Computed values

AlN$_3$ScY [P$\bar{3}$m1], with the lattice vectors of ScInAlN$_3$ / r2SCAN meta-GGA / mean distance to the nearest neighbour: 2.183 Å / mean distance from the Y site to its 6 nearest neighbours: 2.315 Å
AuPrSn [P6$_3$mc], with the lattice vectors of PrAuGe / GGA-PBEsol / mean distance to the nearest neighbour: 2.750 Å / mean distance from the Sn site to its 3 nearest neighbours: 2.641 Å